First-principles data

When the zinc blende mercury sulfide (110) surface (16.7 Å slab) is calculated with PET-OMAD-S+D3(BJ) (machine-learned potential), the surface energy σ is 0.5 J m-2.

When the (001) surface of SRO (SrRuO3) in Pnma (8.4 Å slab) is calculated with MACE-MPA-0 (machine-learned potential), the surface energy σ is 1.1 J m-2.

When the ordered CrP0.5As0.5 (100) surface in Pmn21 (9.3 Å slab) is calculated with PET-OMat-S (machine-learned potential), the surface energy σ is 1.6 J m-2.

We ran WC on the CuAl (11-20) surface in R-3m (6.9 Å slab) (remark: doubtful: it includes the strain energy of another functional's geometry) and found that its surface energy σ is 1.5 J m-2.

We ran MACE-MPA-0 (machine-learned potential) on the BeCo2Si (110) surface in Fm-3m (3.8 Å slab) and found that its surface energy σ is 2.3 J m-2.

When the Nb2CN (100) surface in Imm2 (4.5 Å slab) is calculated with GGA-PBE, the surface energy σ is 2.7 J m-2.

We ran EAM (force field) on the FeCo2Ni3 (110) surface in P4mm (6.9 Å slab) and found that its surface energy σ is 1.9 J m-2.

When the (001) surface of NbGe2 in I4/mmm (8.5 Å film) is calculated with GGA-PBE (remark: doubtful: it includes the strain energy of another functional's geometry), the surface energy σ is 1.2 J m-2.

When the (110) surface of zinc-blende CdSe in F-43m (11.0 Å film) is calculated with GGA-PBE, the surface energy σ is 0.3 J m-2.

When the MnCo2Pd (110) surface in P4mm (7.8 Å slab) is calculated with MACE-MPA-0 (machine-learned potential), the surface energy σ is 1.8 J m-2.

We ran rev-vdW-DF2 on the W2MoGe3Si3 (010) surface in Cm (9.3 Å slab) (remark: doubtful: it includes the strain energy of another functional's geometry) and found that its surface energy σ is 2.2 J m-2.

When the La2Ni2I (11-20) surface in P-6m2 (6.1 Å slab) is calculated with LDA, the surface energy σ is 1.1 J m-2.

We ran PET-OMat-S (machine-learned potential) on the FeNiB2 (010) surface in Amm2 (7.3 Å slab) and found that its surface energy σ is 2.9 J m-2.

We ran r²SCAN on the (110) surface of zirconium disilicide (ZrSi2) in Cmcm (7.1 Å slab) (remark: doubtful: it includes the strain energy of another functional's geometry) and found that its surface energy σ is 1.9 J m-2.

When the ordered CdS0.5Se0.5 (11-20) surface in P3m1 (4.2 Å slab) is calculated with GGA-PBEsol, the surface energy σ is 0.3 J m-2.

We ran r²SCAN on the ordered Hg0.2Zn0.8Se0.6Te0.4 (11-20) surface in R3m (8.3 Å slab) and found that its surface energy σ is 0.2 J m-2.

We ran PET-OMat-S (machine-learned potential) on the NbWSi4 (100) surface in Cmmm (9.1 Å slab) and found that its surface energy σ is 1.9 J m-2.

We ran GGA-PBEsol on the (001) surface of lautite (CuAsS) (8.1 Å slab) and found that its surface energy σ is 1.1 J m-2.

We ran PET-MAD-S 1.6 (machine-learned potential) on the MoRu (11-20) surface in P-6m2 (8.2 Å slab) and found that its surface energy σ is 2.8 J m-2.

When the (100) surface of monoclinic CoGe in C2/m (11.3 Å film) is calculated with GGA-PBEsol (remark: doubtful: it includes the strain energy of another functional's geometry), the surface energy σ is 2.0 J m-2.

We ran PET-OMAD-S (machine-learned potential) on the V2HfTa2C5 (010) surface in Immm (4.4 Å slab) and found that its surface energy σ is 1.6 J m-2.

When the L12 NiAu3 (111) surface (4.6 Å slab) is calculated with GGA-PBE (remark: doubtful: it includes the strain energy of another functional's geometry), the surface energy σ is 0.8 J m-2.

When the (100) surface of BaCdPF in P4/nmm (10.9 Å film) is calculated with GGA-PBE, the surface energy σ is 0.6 J m-2.

When the defect stannite zinc indium selenide (101) surface in I-42m (15.7 Å slab) is calculated with PBE+D3 (remark: doubtful: it includes the strain energy of another functional's geometry), the surface energy σ is 0.6 J m-2.